OH-terminated α-Al2O3(0001) with 15.3 bridging OH nm⁻², band of the wag of CH2 bonded to C and Zn (mixed with the rock of CH3 bonded to C; one mode per cell) at the reacting site after the step O-SiMe3* + ZnEt2 → O-ZnEt* + SiMe3Et (earlier: SiMe3(NMe2) binds at O-H and loses NMe2 as HNMe2), cell area 1.4 nm² by r2SCAN+rVV10 (remark: such values missed their lab check in r2SCAN+rVV10; the product may have lower forms) => band position (harmonic approximation) 1193 cm^-1, harmonic band position after H → D exchange 995 cm^-1
zinc-blende gallium arsenide (space group F-43m), copper on the gallium site next to nitrogen on the arsenic site (Cu_Ga–N_As), charge -2, C3v symmetry, local vibrational mode: the highest of 2, 2-fold degenerate by PBEsol at r2SCAN's lattice => harmonic wavenumber for a supercell of 64 lattice sites with single-k-point sampling 507 cm^-1
β-Si3N4(0001) with 6.0 OH/nm² and 6.0 NH/nm², band of the O-H stretch of hydrogen-bonded OH bonded to Si (3 modes per cell) at the reacting site before the step O-H* + HfCl4 → O-HfCl3* + HCl, cell area 1.5 nm² by r2SCAN+rVV10 (remark: such values missed their lab check in r2SCAN+rVV10) => harmonic band position averaged over modes with intensities as weights 3607 cm^-1, harmonic band position after H → D exchange 2624 cm^-1
α-cristobalite SiO2(101) with 4.9 single silanols per nm², band of the bend of OH bonded to B (mixed with the Si-O stretch of O bonded to B and Si; B-O stretch of O bonded to B and Si; the highest in wavenumber of 3 such; one mode per cell) at the reacting site before the step B-O-H* + Hf(NMe2)4 → B-O-Hf(NMe2)3* + HNMe2 (earlier: BCl3 binds at O-H and loses Cl as HCl, then H2O replaces the grafted group's Cl with OH, releasing HCl (twice)), 1.6 nm² cell by r2SCAN+rVV10 (remark: such values missed their lab check in r2SCAN+rVV10) => band position (harmonic approximation) 1102 cm^-1, harmonic band position after H → D exchange 1059 cm^-1
2H-MoS2 (space group P63/mmc), F on S's site next to N on S's site, 2H polytype, at the measured lattice, charge -1, Cs symmetry, local vibrational mode: the highest of 5 by RPBE => harmonic wavenumber ν̃ 583 cm^-1
CuAu-I ordered InGaAs2 (space group P-4m2), Be on Ga's site next to a vacancy of As, In and Ga in alternate (001) planes (the real alloy is mostly random), charge 0, Cs symmetry, local vibrational mode: the 3rd highest of 3 by HSE06 at r2SCAN's lattice => harmonic wavenumber for a supercell of 64 lattice sites with single-k-point sampling 307 cm^-1
diamond (carbon), silicon substitutional next to the carbon self-interstitial (Si_C–C_i), charge +1, C1 but nearly Cs symmetry, local vibrational mode: the 3rd highest of 3, mostly of atoms other than the defect's C by HSE06 at r2SCAN's lattice => harmonic wavenumber ν̃ 1473 cm^-1
otherwise H-covered Si(001)-2×1, band of the Si-O stretch of OH bonded to Si (mixed with the bend of OH bonded to Si; motion of the slab's own bonds; the higher in wavenumber of 2 such; one mode per cell) at the reacting site after the step H2O(g) → OH* + H* (at the two atoms of one dimer (bare Si and bare Ge)), 2.4 nm² cell by PBEsol (remark: the product may have lower forms) => band position (harmonic approximation) 857 cm^-1